Simulation summary

r²SCAN+rVV10 on rescaled r²SCAN geometries gives the bound C–vacancy pair, with the vacancy on the Zr site, in zirconium boride (No. 191) (3-fold B-coordinated C, matrix B moved away from the lattice positions) (remark: not checked against measurements) a binding energy Eb between the vacancy and the C interstitial (zero-point vibrations omitted, positive if binding is favourable) of 1.19 eV and a zero-point-corrected vacancy binding energy E_bind of interstitial C (ZPE from r2SCAN, positive when binding is favorable) of 1.24 eV.
HSE06 gives Cr substituting for Zn (CrZn) in zinc blende ZnSe (No. 216) (total magnetic moment 4 μB for q = 0 and 5 μB for q = -1) a mass-weighted lattice relaxation ΔQ between the 0 and -1 charge states of 2.89 amu^½ Å and a peak atomic displacement for the 0/-1 charge-state pair of 0.10 angstrom.